First-principles data

SmCrSb3 [Pbcm] by GGA-PBE -> formation energy per atom -0.45 eV per atom
SnSi5C4Ge2 [P3m1] by GGA-PBE (remark: doubtful: it includes the strain energy of another functional's geometry) -> formation energy per atom 0.37 eV per atom
Sn2ZrTiO6 [P4mm] by GGA-PBEsol -> formation energy per atom -2.41 eV per atom
In2Si2O7 [C2/m] by vdW-DF-cx (remark: doubtful: it includes the strain energy of another functional's geometry) -> formation energy per atom -2.36 eV per atom
AlIn2GaO6 [R3] by GGA-PBEsol -> formation energy per atom -2.07 eV per atom
In2Al3SbAs4 [Cm] by r²SCAN -> formation energy per atom -0.45 eV per atom
Sc3AlO6 [R3] by SevenNet-l3i5 (machine-learned potential) -> formation energy per atom -3.35 eV per atom
BaEu2Ir4Ge16 [I4/mmm] by PBE+U -> formation energy per atom -0.36 eV per atom
In3P2As [Pmm2] by PET-OMat-S+D3(BJ) (machine-learned potential) -> formation energy per atom -0.18 eV per atom
TiNiSi2 [Pmn21] by GGA-PBEsol (remark: doubtful: it includes the strain energy of another functional's geometry) -> formation energy per atom -0.62 eV per atom
MoSi [P213] by PET-MAD-S 1.6 (machine-learned potential) -> formation energy per atom -0.37 eV per atom
Pb2CGe [P3m1] by DFT-LDA (remark: doubtful: it includes the strain energy of another functional's geometry) -> formation energy per atom 1.07 eV per atom